Calculated properties

## ruthenium (Ru) in Fm-3m, held under 4 GPa hydrostatic compression
GGA-PBEsol results
a: 3.755 Å

## (Sr, Ge) co-doped layered hexagonal GaN with 8.33% Sr and 8.33% Ge on the cation sites, layers held flat, stress-free, Ga40Sr4Ge4N48 SQS supercell, one configuration
r²SCAN results
remark: not checked against measurements
lattice constant a: 3.395 Å
lattice constant c: 4.713 Å

## 8-formula-unit perovskite BaZrO3 cell containing 2 Bi in place of Ba and 1 vacant Ba site, lowest-energy config. found, stress = 0, SG P4mm, pseudocubic a ≤ b ≤ c
LDA results
remark: not checked against measurements
a: 4.129 Å
cell parameter along the b axis: 4.129 Å
lattice parameter c: 4.150 Å
V_cell/Z: 70.75 Å^3
mean angle subtended at a shared anion by adjacent octahedral cations: 166.0 °

## (Ca, Zr) co-doped layered hexagonal AlN with 16.7% Ca and 16.7% Zr on the cation sites, layers held flat, epitaxial constraint: wurtzite-phase (0001), biaxial strain +1%, single quasirandom configuration, Al32Ca8Zr8N48
r²SCAN results
remark: not checked against measurements
lattice constant a: 3.343 Å
lattice constant c: 4.640 Å

## (Li, Sc) co-doped layered hexagonal ZnO with 16.7% Li and 16.7% Sc on the cation sites, layers held flat, stress-free, Zn32Li8Sc8O48 SQS supercell, one configuration
GGA-PBEsol results
remark: not checked against measurements
lattice constant a: 3.454 Å
lattice constant c: 4.408 Å

## perovskite BaZrO3 with 1 Zn for Zr and 2 Ta for Zr in 8 formula units, lowest arrangement found, stress-free, space group P4/m, pseudocubic axes a ≤ b ≤ c
LDA results
remark: not checked against measurements
a: 4.104 Å
cell parameter along the b axis: 4.112 Å
lattice parameter c: 4.112 Å
V_cell/Z: 69.39 Å^3
mean angle subtended at a shared anion by adjacent octahedral cations: 174.4 °

## cubic rocksalt (B1) GaN with beryllium and germanium substituting 4.17% and 4.17% of the cations, respectively, stress-free, Ga44Be2Ge2N48 SQS supercell, one configuration
GGA-PBEsol results
remark: not checked against measurements
lattice constant a: 4.219 Å

## layered hexagonal (held flat) Zn0.67Mg0.33O with Sn on 4.17% of the cation sites and compensating vacancies on 4.17% of the cation sites, stress-free, one quasi-random Zn28Mg16Sn2O48 cell
GGA-PBEsol results
remark: not checked against measurements
lattice constant a: 3.456 Å
lattice constant c: 4.384 Å

## cubic rocksalt (B1) AlN with indium and lanthanum substituting 4.17% and 4.17% of the cations, respectively, stress-free, Al44In2La2N48 SQS supercell, one configuration
GGA-PBEsol results
remark: not checked against measurements
lattice constant a: 4.155 Å

## Mg-doped polar orthorhombic (Pca2_1) HfO2 with Mg on 3.12% of cation sites, compensating vacancies on 1.56% and uncompensated vacancies on 3.12% of the O sites, stress-free, Hf31MgO61 SQS supercell, one configuration
LDA results
remark: not checked against measurements
lattice constant a: 5.172 Å
unit-cell edge b: 4.969 Å
lattice constant c: 4.993 Å

## cubic rocksalt (B1) Al0.75Sc0.25N with magnesium and silicon substituting 4.17% and 4.17% of the cations, respectively, stress-free, Al32Sc12Si2Mg2N48 SQS supercell, one configuration
LDA results
remark: not checked against measurements
lattice constant a: 4.139 Å

## B3-type AlN with cation-site occupancies of 8.33% Sr and 8.33% Hf, stress-free, Al40Sr4Hf4N48 SQS supercell, one configuration
r²SCAN+rVV10 results
remark: not checked against measurements
lattice constant a: 4.500 Å